| formula | space group | functional | optical dielectric constant (real part, 633 nm) | imaginary part of the dielectric function at 633 nm |
|---|---|---|---|---|
| Sc4PdPt2Au | R-3m | r2SCAN meta-GGA | -5.6 | 6.2 |
| tetragonal PdSb5Ti10 | #97 | r2SCAN meta-GGA | -0.24 | 13 |
| monoclinic AsCa2Pt6 | #12 | r2SCAN meta-GGA | -6.7 | 18 |
| tetragonal CuTi2Zn | #123 | r2SCAN meta-GGA | -0.97 | 20 |